DFT results

| Crystal | System | Functional | Remark | Result |
|---|---|---|---|---|
| a-SiO$_2$ with an OH site density of 4.1 sites/nm² | reaction [C7H18NO2Si]* + Ru(tmm)(CO)3 → [C7H18NO2Si]Ru(tmm)(CO)2* + CO (Ru(tmm)(CO)3 = tricarbonyl(trimethylenemethane)ruthenium) at a full inhibitor layer of (3-aminopropyl)triethoxysilane (bound by APTES + H* → SiC7H18NO2* + C2H6O; 1.4 per nm²), less one molecule per cell,, supercell area 1.45 nm², p$_{gas}$ = 10 Pa | transition-state theory on optB88-vdW//r²SCAN+rVV10 | not checked against measurements; an unconfirmed saddle; one patch of a glass that a learned potential made; the slab has a lower form; with estimated vibrations | log₁₀ of the net reaction rate per surface site (s⁻¹) at 150 °C, side reactions ignored -17.6; log₁₀ of the net reaction rate per surface site (s⁻¹) at 250 °C, side reactions ignored -14.6; log₁₀ of the net reaction rate per surface site (s⁻¹) at 350 °C, side reactions ignored -12.5 |
| pristine TiN(100) | reaction Ru(tmm)(CO)3 → Ru(tmm)(CO)2* + CO* (Ru(tmm)(CO)3 = tricarbonyl(trimethylenemethane)ruthenium) at a full inhibitor layer of hexafluoroacetylacetone (enol) (bound by Hhfac → C5HO2F6* + ½ H2; 2.8 per nm²), less one molecule per cell,, supercell area 1.78 nm², p$_{gas}$ = 10 Pa | transition-state theory on optB88-vdW//r²SCAN+rVV10 | not checked against measurements; its electronic state is in doubt; the inhibitors move aside, over an unknown barrier; the product can fall back, so it assumes a further step that takes 1 s; with estimated vibrations | log₁₀ of the net reaction rate per surface site (s⁻¹) at 150 °C, side reactions ignored -17.7; log₁₀ of the net reaction rate per surface site (s⁻¹) at 250 °C, side reactions ignored -16.9; log₁₀ of the net reaction rate per surface site (s⁻¹) at 350 °C, side reactions ignored -16.3 |
| bare Ru(0001) | reaction HfCl4 → HfCl3* + Cl* at a full inhibitor layer of butanal (bound by butanal → C4H7O* + ½ H2; 3.8 per nm²), less one molecule per cell,, 1.57 nm² cell, gas at 10 Pa | transition-state theory on optB88-vdW//r²SCAN+rVV10 | not checked against measurements; from a constrained structure, not a true saddle; the inhibitors move aside, over an unknown barrier; the product can fall back, so it assumes a further step that takes 1 s; with estimated vibrations | log₁₀ of the net reaction rate per surface site (s⁻¹) at 150 °C, side reactions ignored 4.1; log₁₀ of the net reaction rate per surface site (s⁻¹) at 250 °C, side reactions ignored 3.9; log₁₀ of the net reaction rate per surface site (s⁻¹) at 350 °C, side reactions ignored 3.6 |
| amorphous Si$_3$N$_4$ with 4.3×10¹⁴ cm⁻² NH$_2$ and 4.3×10¹⁴ cm⁻² NH | reaction [C2H2N3]* + MoO2Cl2 → Cl* + [C2H2N3]MoO2Cl at a full inhibitor layer of 1,2,4-triazole (bound by triazole + NH2* → C2H2N3* + NH3; 3.4 per nm²), supercell area 1.16 nm², p$_{gas}$ = 10 Pa | transition-state theory on HSE06-D3(BJ)//r²SCAN+rVV10 | not checked against measurements; an unconfirmed saddle; its edge-sharing tetrahedra may be unusually reactive; one patch of a glass that a learned potential made; the slab has a lower form; with estimated vibrations | log₁₀ of the net reaction rate per surface site (s⁻¹) at 250 °C, side reactions ignored -5.5; log₁₀ of the net reaction rate per surface site (s⁻¹) at 400 °C, side reactions ignored -4.4; log₁₀ of the net reaction rate per surface site (s⁻¹) at 550 °C, side reactions ignored -3.7 |
| clean (110) surface of tungsten | reaction Hf(MeCp)2Me(OMe) → C14H19HfO* + H* (by C-H scission; Hf(MeCp)2Me(OMe) = methoxo(methyl)bis(methylcyclopentadienyl)hafnium) at a full inhibitor layer of acetylacetone (enol) (bound by Hacac → C5H7O2* + ½ H2; 2.7 per nm²), supercell area 1.48 nm², p$_{gas}$ = 10 Pa | transition-state theory on optB88-vdW//r²SCAN+rVV10 | not checked against measurements; an unconfirmed saddle; assumes that the H is carried off; with estimated vibrations | log₁₀ of the net reaction rate per surface site (s⁻¹) at 150 °C, side reactions ignored -14.1; log₁₀ of the net reaction rate per surface site (s⁻¹) at 250 °C, side reactions ignored -12.2; log₁₀ of the net reaction rate per surface site (s⁻¹) at 350 °C, side reactions ignored -10.9 |
| a-HfO$_2$ with an OH site density of 6.7 sites/nm² | reaction O-H* + HfCp(NMe2)3 → O-Hf(C5H5)(NMe2)2* + HNMe2 (HfCp(NMe2)3 = (cyclopentadienyl)tris(dimethylamido)hafnium) at a full inhibitor layer of 2,2,6,6-tetramethyl-3,5-heptanedione (enol) (bound by Hthd + OH* → C11H19O2* + H2O; 1.7 per nm²), less one molecule per cell,, supercell area 1.19 nm², p$_{gas}$ = 10 Pa | transition-state theory on r²SCAN+rVV10 | not checked against measurements; one patch of a glass that a learned potential made; with estimated vibrations | log₁₀ of the net reaction rate per surface site (s⁻¹) at 150 °C, side reactions ignored 4.1; log₁₀ of the net reaction rate per surface site (s⁻¹) at 250 °C, side reactions ignored 3.5; log₁₀ of the net reaction rate per surface site (s⁻¹) at 350 °C, side reactions ignored 2.4 |
| a-Al$_2$O$_3$ with an OH site density of 7.2 sites/nm² | reaction Mo(C6H6)2 → Mo(C6H6)* + C6H6 at a full inhibitor layer of acetylacetone (enol) (bound by Hacac + OH* → C5H7O2* + H2O; 3.6 per nm²), supercell area 1.11 nm², p$_{gas}$ = 10 Pa | transition-state theory on r²SCAN+rVV10 | not checked against measurements; a higher saddle may lie on the way; a structure isn't fully relaxed; from a constrained structure, not a true saddle; one patch of a glass that a learned potential made; the slab has a lower form; with estimated vibrations | log₁₀ of the net reaction rate per surface site (s⁻¹) at 150 °C, side reactions ignored -47.7; log₁₀ of the net reaction rate per surface site (s⁻¹) at 250 °C, side reactions ignored -38.4; log₁₀ of the net reaction rate per surface site (s⁻¹) at 350 °C, side reactions ignored -32.1 |
| clean (111) surface of copper | reaction [C11H19O2]* + Hf(NMe2)4 → NMe2* + [C11H19O2]Hf(NMe2)3* (Hf(NMe2)4 = tetrakis(dimethylamido)hafnium) at a full inhibitor layer of 2,2,6,6-tetramethyl-3,5-heptanedione (enol) (bound by Hthd → C11H19O2* + ½ H2; 1.3 per nm²), supercell area 1.48 nm², p$_{gas}$ = 10 Pa | transition-state theory on optB88-vdW//r²SCAN+rVV10 | not checked against measurements; a product has no bond to the surface, and might desorb; an unconfirmed saddle; the product can fall back, so it assumes a further step that takes 1 s; with estimated vibrations | log₁₀ of the net reaction rate per surface site (s⁻¹) at 150 °C, side reactions ignored 4.1; log₁₀ of the net reaction rate per surface site (s⁻¹) at 250 °C, side reactions ignored 2.9; log₁₀ of the net reaction rate per surface site (s⁻¹) at 350 °C, side reactions ignored -0.5 |